Computed values

When ordered WS₀.₇₅SeTe₀.₂₅ (Cm) (uniaxial strain ε = -1.6% along [010]) is calculated with PET-OMAD-S+D3(BJ) (machine-learned potential), the energy relative to the unstrained cell is 3.260 meV/atom and the uniaxial stress, positive in tension is -3.467 GPa.